First-principles data

Task: estimate the r2SCAN result for LaIr2GaGe (P4/nmm).
Answer: mean Bader charge (La) 1.65 e, mean Bader charge (Ir) -1.17 e, mean Bader charge (Ga) 0.43 e and mean Bader charge (Ge) 0.26 e

Task: estimate the r2SCAN+rVV10 result for KCeCuTe3 (Cmcm).
Answer: mean Bader charge (K) 0.81 e, mean Bader charge (Ce) 1.67 e, mean Bader charge (Cu) 0.16 e and mean Bader charge (Te) -0.88 e

Q: What does r2SCAN+U give for TlNiPuF6 (P-31c)?
A: The mean Bader charge (Tl) is 0.91 e, the mean Bader charge (Ni) is 1.48 e, the mean Bader charge (Pu) is 2.32 e and the mean Bader charge (F) is -0.78 e.

Task: estimate the r2SCAN result for ZnIn4 (I4/m).
Answer: mean Bader charge (Zn) -0.08 e and mean Bader charge (In) 0.02 e

Task: estimate the r2SCAN result for Sc2Ni6Si (C2/m).
Answer: mean Bader charge (Sc) 1.60 e, mean Bader charge (Ni) -0.57 e and mean Bader charge (Si) 0.20 e

Q: What does r2SCAN+rVV10 give for Bi2GaSe4Cl (C2/m)?
A: The mean Bader charge (Bi) is 1.23 e, the mean Bader charge (Ga) is 1.13 e, the mean Bader charge (Se) is -0.72 e and the mean Bader charge (Cl) is -0.72 e.

Task: estimate the r2SCAN result for Y3Ir2Si2 (Pbcm).
Answer: mean Bader charge (Y) 1.64 e, mean Bader charge (Ir) -2.07 e and mean Bader charge (Si) -0.39 e

Task: estimate the r2SCAN result for Zr2As (I4/mmm).
Answer: mean Bader charge (Zr) 0.95 e and mean Bader charge (As) -1.91 e